First-principles data

Compound  Space group  System  experiment  Functional  Electron effective mass [electron masses]
Ag5VS4Cl2  Amm2  -  -  r2SCAN+rVV10  0.54
Au1 O2 Y1  #194  carriers: electrons  -  HSE06 with spin-orbit coupling where it matters  0.43
MgS2  Pnnm  -  -  r2SCAN+rVV10  0.67
KCaI3  Cmcm  -  -  r2SCAN+rVV10  0.68
Cu2 Hg1 Se4 Si1  #121  -  -  r2SCAN meta-GGA  0.08
As1 Ga1 Te2 Zn2  #44  -  -  r2SCAN+rVV10  0.11
HfZrN2S  P3m1  -  -  r2SCAN meta-GGA  0.45
Ag1 I1 P8  #6  -  -  r2SCAN meta-GGA  0.26
Cd1 Li3 Sb3 Zn2  #44  -  -  r2SCAN meta-GGA  0.10
Ag2 Bi1 S4 Y1  #166  -  -  DFT (PBE)  0.21
Cl3 In5 Te6  #6  -  -  r2SCAN+rVV10  0.30
RaBaS2  R-3m  -  -  r2SCAN meta-GGA  0.46
Mn1 Pb4 Se5  #166  -  -  r2SCAN+rVV10  0.27
AsTeI  P3m1  -  -  r2SCAN+rVV10  0.54
La2CoMnO6  C2/m  -  -  r2SCAN meta-GGA  1.30
Ba2 O4 Po1  #139  -  -  r2SCAN meta-GGA  0.15
I1 Se1 Y1  #59  -  -  DFT (PBE)  1.30
BaCuSi2P3  P21/m  -  -  r2SCAN+rVV10  0.37
Rb1 Sb1 Sn1  #186  -  -  r2SCAN meta-GGA  0.12
demicheleite-(Br) (BiSBr)  -  -  -  r2SCAN meta-GGA  0.50
HfZrSn2O8  P2  -  -  r2SCAN meta-GGA  0.45
Ga1 O4 Sb1  #13  -  -  r2SCAN meta-GGA  0.24
CuSH  R3m  -  -  r2SCAN+rVV10  0.26
As1 In3 S3  #38  -  -  r2SCAN meta-GGA  0.15
B1 P1  #160  -  B1 P1 (zincblende, F-43m): electron mass = 0.67 m_e (300 K)  r2SCAN meta-GGA  0.33
Ag1 Cl6 Li1 Pd1  #149  -  -  r2SCAN meta-GGA  1.00
Mg2NiH4  I-42m  -  -  r2SCAN+rVV10, without spin-orbit coupling  0.57
Li3GeSb3Te7  R3  -  -  r2SCAN+rVV10  0.18
Ga4 Mg1 N4  #166  -  -  r2SCAN meta-GGA  0.19
As3 Li1 Si2  #9  -  -  r2SCAN+D4  0.33
I1 Se1 Tl3  #148  -  -  r2SCAN+rVV10  0.41
Hf1 N2 Sr1  #129  -  -  r2SCAN meta-GGA  0.35